Simulation summary

Ni-Pd-Pt compound NiPd$_5$Pt$_6$ in Immm, No. 71 by DFT (r2SCAN) => net spin moment 0.34 μB/atom